compound	system	functional	remark	result
gaseous Ga(NHtBu)	name: (tert-butylamido)gallium	ωB97M-V//ωB97X-D3(BJ)	not checked against measurements	adiabatic ionization energy 7.65 eV
gaseous SiH3SiHN(CH(CH3)2)2	-	ωB97M-V//ωB97X-D3(BJ)	not checked against measurements	adiabatic ionization energy 5.73 eV
gaseous SiF3O	name: trifluorosiloxy radical	PBE0-D3(BJ)//ωB97X-D3(BJ)	-	adiabatic ionization energy 12.58 eV
gaseous Si2H3	name: disilenyl radical	CCSD(T)//ωB97X-D3(BJ)	-	adiabatic ionization energy 7.46 eV; adiabatic electron affinity 2.26 eV
gaseous Ta(NEtMe)2	name: bis(ethylmethylamido)tantalum	PBE0-D3(BJ)//ωB97X-D3(BJ)	not checked against measurements; a ground state's spin is unsure	adiabatic ionization energy (the cation is rearranged) 5.33 eV; adiabatic electron affinity 0.09 eV; anion vertical detachment energy 0.27 eV
gaseous PH(SiMe3)	name: hydrido(trimethylsilyl)phosphorus	ωB97M-V//ωB97X-D3(BJ)	not checked against measurements	adiabatic ionization energy (the cation is rearranged) 7.04 eV
gaseous GaF2Br	name: bromodifluorogallium	r²SCAN-D4//ωB97X-D3(BJ)	not checked against measurements	adiabatic ionization energy 11.36 eV; vertical electron affinity 0.73 eV; adiabatic electron affinity 2.00 eV; anion vertical detachment energy 3.23 eV
gaseous SnF4(OH2)	name: aquatetrafluorotin	ωB97M-V//ωB97X-D3(BJ)	not checked against measurements; DFT may falsely share the charge between the ion's pieces	adiabatic ionization energy (the cation is in loosely held pieces) 11.99 eV
gaseous ZrBr2	name: zirconium dibromide	r²SCAN-D4//ωB97X-D3(BJ)	not checked against measurements	adiabatic ionization energy 7.10 eV; vertical electron affinity 1.30 eV
gaseous CH3CH2CHCH2CHCH2	-	ωB97M-V//ωB97X-D3(BJ)	not checked against measurements	adiabatic ionization energy 6.62 eV
gaseous ZnMe(CH2SiMe3)	name: methyl(trimethylsilylmethyl)zinc	B2GP-PLYP-D3(BJ)//ωB97X-D3(BJ)	not checked against measurements	adiabatic ionization energy 8.38 eV
gaseous GeF3I	name: trifluoroiodogermane	CCSD(T)//ωB97X-D3(BJ)	not checked against measurements	adiabatic ionization energy 10.62 eV; adiabatic electron affinity 1.92 eV